At the PBE+rVV10L level, monoclinic In4Ga2P3As3 (space group #8) shows a theoretical energy band gap of 0.3 eV.